First-principles data

[PBEsol] PdNi6In5 (No. 44), -1% equibiaxial strain in (001): cell length a = 5.061 Å, cell parameter along the b axis = 8.548 Å, cell parameter along the c axis = 8.960 Å, crystallographic density D_x = 8.849 g/cm^3, average nearest-neighbor distance = 2.531 Å, shortest Ni–X distance (X in the first shell) = 2.491 Å
[PBE] Be10ZnCdO12 (No. 1), +2% equibiaxial strain in (010): cell length a = 5.497 Å, cell parameter along the b axis = 5.344 Å, cell parameter along the c axis = 7.842 Å, crystallographic density D_x = 3.825 g/cm^3, average nearest-neighbor distance = 1.680 Å, shortest Be–X distance (X in the first shell) = 1.582 Å